Computed values

According to r²SCAN, γ-BaP₂O₆ (T/K = 600) has a frequency below which heat is carried in 100 nm grains (90%) of 901 cm-1.
At the r²SCAN level, Cs₃(B₁₂H₁₂)I (R-3m, no. 166) (T/K = 300) shows a lattice thermal conductivity within one 100 nm grain (a) of 0.35 W/(m K), a lattice thermal conductivity within one 100 nm grain (b) of 0.35 W/(m K) and a lattice thermal conductivity within one 100 nm grain (c) of 0.36 W/(m K).
At the r²SCAN level, the 197Au Mössbauer spectrum of Pd4Cu7Au (P-3m1) shows a quadrupole splitting (Au) of 0.17 mm/s, a field gradient Vzz (Au) of 1.61 ×10²¹ V/m² and a field gradient's asymmetry (Au) of 0.00.
According to r2SCAN with HSE06 band edges, V on Sn's site in TiSn3O8 (Immm) (site 2b at 0 0.5 0.5) has a classical barrier to nonradiative capture (electron capture at charge +1) of 0.28 eV.
At the r²SCAN level, the 193Ir Mössbauer spectrum of La₃IrGa (P-1, no. 2) shows a quadrupole splitting (Ir) of -4.83 mm/s, a field gradient Vzz (Ir) of -29.9 ×10²¹ V/m² and a field gradient's asymmetry (Ir) of 0.55.
According to r2SCAN + SOC, Cs₂NaCrAs₂ (Ibam, no. 72) has an orbital moments (spins along b, As) of 0.006 μB and an orbital moments (spins along a, As) of 0.006 μB.
According to HSE06 + SOC, holes in Sr₂SnO₂Se₂ (C2/m, no. 12) has a Seebeck coefficient at 300 K (doping 1e+18 per cm³) of 628 μV/K, a Seebeck coefficient at 300 K (doping 1e+19 per cm³) of 430 μV/K, a Seebeck coefficient at 300 K (doping 1e+20 per cm³) of 236 μV/K and a Seebeck coefficient at 300 K (doping 1e+21 per cm³) of 75 μV/K.
At the r2SCAN+U level, Bi₄CoFe₃O₁₂ (P1, no. 1) shows a theoretical band gap with spin-orbit coupling of 1.54 eV.